Simulation summary

Formula  Space group  Method  Unit-cell edge length a [Å]  Lattice parameter b [Å]  Unit-cell edge length c [Å]  Volumetric mass density [g/cc]  Average nearest-neighbor distance ⟨dNN⟩ [Å]  Minimum first-shell distance around S [Å]
ZrMo3S8  Imm2  r²SCAN+D3(BJ)  3.253  24.43  5.677  4.679  2.425  2.410